DFT results

crystal  space group  functional  volume [Å³/atom]
ordered Hf<sub>0.5</sub>Zr<sub>0.5</sub>  P-6m2  LAK  24.1